Calculated properties

Crystal; System; Theory; Remark; Energy relative to 0.625 rutile TiO2 + 0.375 rutile SnO2 [meV per formula unit]
rutile TiO2 with 3 Sn for Ti in 8 formula units; one quasi-random cell, stress-free; PBEsol; not checked against measurements; 84.6